According to r2SCAN molecular dynamics, the recoil ejection of ZnF from the surface of fluorinated wurtzite ZnO(0001), with 5.6 bridging F per nm² (outward-normal kick to the whole ZnF group incl. shared ligands, 3 Zn-O, 1 Zn-F and 2 F-Zn bonds to the surface, Zn 1.10 Å below the highest atom, 1.08 nm² cell, 0 K, one trajectory, 6.233 eV recoil) (remark: may be off, as the trajectory didn't conserve energy well) has a ΔPE at 198.92 fs of 5.17 eV.